Calculated properties

Compound	Space group	System	Method	Remark	Result
Ca6ZrO8	Fm-3m	-	DFT (PBEsol)	-	lowest Γ-point phonon frequency excluding acoustic modes (imaginary reported as negative) 116.5 cm-1; mean clamped-ion dielectric constant 3.716; directionally averaged lattice thermal conductivity κL at 300 K 6.906 W/(m·K); direction-averaged lattice contribution to the thermal conductivity at 300 K with every element isotopically pure 6.970 W/(m·K); zero-frequency electronic refractive index (directional average) 1.928; extraordinary minus ordinary refractive index 0.000
ZnPd2TiLa	I-4m2	-	HSE06 hybrid DFT	-	computed band gap 0.00 eV
Mo3NbTa	R3m	-	HSE06 hybrid DFT	-	lowest Γ-point phonon frequency excluding acoustic modes (imaginary reported as negative) 172.6 cm-1
Mg2Zr2Li	I4/mmm	-	DFT (PBEsol)	-	electronic density of states near the Fermi level (within about 0.2 eV) 0.878 states/eV per atom
ordered Ba0.5Sr0.5Mg2	F-43m	-	DFT-LDA	-	atomic volume 30.1 Å³ per atom
YKTe2	P-3m1	-	r2SCAN meta-GGA	-	E_form -1.66 eV per atom
ZrWSi2	P2_1/m	in the WTiSi2 lattice	DFT (PBEsol)	-	ρ(300 K) 58.5 μΩ·cm
SrRu2P2	I4/mmm	-	SOGGA	-	atomic volume 17.5 Å³ per atom
AlLiSe2	R-3m	-	r2SCAN meta-GGA	-	directionally averaged lattice thermal conductivity κL at 300 K 3.021 W/(m·K); 300 K lattice thermal conductivity (LTC) transverse to the c axis 3.864 W/(m·K); c-axis phonon thermal conductivity κph at T = 300 K 1.333 W/(m·K); direction-averaged lattice contribution to the thermal conductivity at 300 K with every element isotopically pure 3.070 W/(m·K)
PdAuO2	P2/m	-	MACE-MPA-0 (machine-learned potential)	-	atomic volume 13.9 Å³ per atom
ordered Mg0.5Cd0.5S0.5Se0.5	R3m	(0001)-plane biaxial strain: -0.75%	r2SCAN meta-GGA	-	atomic volume 25.5 Å³ per atom
PbSnSSe	R3m	-	DFT (PBEsol)	-	incompressibility 57 GPa
Mg3RbCs2H9	R-3m	-	PET-OMAD-S+D3(BJ) (machine-learned potential)	-	incompressibility 28 GPa
Pb2ZrBaO6	P4mm	-	DFT (PBEsol)	doubtful: two programs disagree under PBEsol	hole effective mass mh* harmonically averaged over directions 1.131 m0
RbSiH3	P21/m	-	r2SCAN meta-GGA	-	hole effective mass mh* harmonically averaged over directions 1.074 m0
InCuPdTi	F-43m	-	HSE06 hybrid DFT	-	single-crystal elastic constant C44 81.96 GPa; Poisson's ratio (Voigt–Reuss–Hill average) 0.370